DFT results

ZnNiAlO4 in No. 15
functional: r2SCAN+U
m_h* (13° from c*): 1.1 m0
hole effective mass m_h* at 13° from [100]: 2.9 m0
m_h* (∥ b): 3.4 m0

NaPb2LaCl8 in P2/m
functional: r2SCAN+rVV10
Na–Cl nearest-neighbor distance: 2.78 Å
La–Cl nearest-neighbor distance: 2.79 Å
Pb–Cl nearest-neighbor distance: 2.80 Å

TbCo2In in No. 51
functional: r2SCAN meta-GGA
maximum atomic-sphere spin moment excluding 4f moments: 1.91 Bohr magnetons
relative energy of the lowest-lying non-altermagnetic spin structure (lowest altermagnet taken as zero): -232 meV per magnetic atom

CsUO3Br in No. 11
functional: r2SCAN+rVV10
m*_DOS (electrons): 19 m0
300 K effective density of conduction-band states N_C: 2e+21 cm⁻³
energy difference between the first and second conduction bands: 0.00 eV
hole eff. mass: 6.7 m0
density of states effective mass of holes: 7.5 m0
N_V (300 K): 5.2e+20 cm⁻³

ε′-iron(I) hydride
functional: r2SCAN meta-GGA
Fe–H nearest-neighbor distance: 1.88 Å

C2H8Mn2N2Se2 in Pbca
functional: r2SCAN+rVV10
EFG V_zz (N): -6.73 ×10²¹ V/m²
η_Q(N): 0.38
abs(C_Q) for N: 3.33 MHz
frequency of the uppermost N NQR line: 2.81 MHz
EFG V_zz (Mn): 1.77 ×10²¹ V/m²
η_Q(Mn): 0.49

Rb3Eu(BO3)2 in No. 58
functional: r2SCAN meta-GGA
formation energy relative to the convex hull: 0.0 meV per atom
cohesive energy: 5.32 eV atom⁻¹
crystallographic density D_x: 4.49 g/cc

Pd3AgZn4 in Pmmm
functional: r2SCAN meta-GGA
spectral reflectance R(λ) at 450 nm: 50 %
spectral reflectance R(λ) at 550 nm: 63 %
spectral reflectance R(λ) at 633 nm: 76 %
spectral reflectance R(λ) at 650 nm: 78 %

Pd2AuAs in No. 63
functional: r2SCAN meta-GGA
ρλ product along the least favorable axis: 24.0 ×10⁻¹⁶ Ω m²

NaCaMgFeSi4O12 in No. 5
functional: r2SCAN+U
mean atoms-in-molecules (AIM) charge on Na: 0.89 e
mean atoms-in-molecules (AIM) charge on Ca: 1.63 e
mean atoms-in-molecules (AIM) charge on Mg: 1.77 e
mean atoms-in-molecules (AIM) charge on Fe: 2.01 e
mean atoms-in-molecules (AIM) charge on Si: 3.32 e
mean atoms-in-molecules (AIM) charge on O: -1.63 e

Ca2PdGa2 in No. 12
functional: r2SCAN meta-GGA
Im ε_inter at ħω = 3 eV: 5.7
Im ε_inter at ħω = 5 eV: 5.1

GdCoIn5 in No. 123
functional: r2SCAN meta-GGA
theoretical E_gap: 0.00 eV

Na3Rh3GeO8 in No. 166
functional: r2SCAN shifted to the HSE06 gap
n_⊥c (λ = 589 nm): 2.34
refractive index n_c at 589 nm: 1.99

BaMgPt2In in No. 119
functional: r2SCAN meta-GGA
volume per atom: 23.4 Å³ per atom

Ti4AuGeN2 in No. 187
functional: r2SCAN meta-GGA
total DOS at the Fermi energy calculated with SOC: 0.43 per eV per atom

Ca2AgSb in No. 123
functional: r2SCAN+rVV10
Im ε_inter at ħω = 0.5 eV: 20
Im ε_inter at ħω = 0.75 eV: 17
Im ε_inter at ħω = 1 eV: 17
Im ε_inter at ħω = 1.25 eV: 26
Im ε_inter at ħω = 1.5 eV: 25
Im ε_inter at ħω = 2 eV: 10

SrLaAgIn in No. 216
functional: r2SCAN meta-GGA
Sr 4d partial density of states at the Fermi level per eV per Sr atom: 0.46
La 5d partial density of states at the Fermi level per eV per La atom: 0.88
La 4f partial density of states at the Fermi level per eV per La atom: 0.15
Ag 4d partial density of states at the Fermi level per eV per Ag atom: 0.074
In 5s partial density of states at the Fermi level per eV per In atom: 0.026
In 5p partial density of states at the Fermi level per eV per In atom: 1.41

V2MnFe in No. 123
functional: r2SCAN meta-GGA
ρλ product along the least favorable axis: 12.3 ×10⁻¹⁶ Ω m²
current spin polarization: 87 %

HgInGaTe4 in No. 82
functional: r2SCAN+rVV10
effective mass of holes in the a–b plane: 0.46 m0
m*_h,∥c: 0.53 m0

RaPbBr4 in No. 123
functional: r2SCAN+rVV10
formation energy relative to the convex hull: 54 meV per atom
cohesive energy: 3.51 eV atom⁻¹
crystallographic density D_x: 5.74 g/cc
DFT+SOC formation energy: -1.674 eV atom⁻¹

Rb3Ce3YS8 in No. 166
functional: r2SCAN+rVV10
theoretical width of the forbidden gap in the insulating spin sub-band: 2.68 eV

MgSiB in No. 160
functional: r2SCAN meta-GGA
Si 3p partial density of states at the Fermi level per eV per Si atom: 0.18
B 2p partial density of states at the Fermi level per eV per B atom: 0.18

La3ZnGa3Ge2 in No. 189
functional: r2SCAN meta-GGA
volume per atom: 23.0 Å³ per atom

V4CuAlC2 in No. 187
functional: r2SCAN meta-GGA
remark: metallic, and in good metals electrons carry most of the heat
Pugh's ratio B/G: 1.87
longitudinal elastic wave velocity (v_l): 7.54 km/s
sound velocity v_T (shear mode): 4.22 km/s
Debye-averaged speed of sound: 4.69 km/s
Debye temperature: 618 K
κ_min: 1.7 W/m-K